ScSb (space group P63/mmc), (11-20) surface, 6.1 Å film by DFT-PBEsol => surface energy 1.23 J/m²
MnZn₁₁Ga (space group Cm) by DFT-r2SCAN => average volume per atom 15.3 Å3/atom
PtNi₂ (space group C2/m), (100) face, 15.4 Å thick by DFT-PBEsol => magnetization M 0.58 Bohr magnetons per atom
NiIn₂ (space group Fddd), (010) face, 4.7 Å thick by DFT-HSE06 => theoretical E_gap 0.00 eV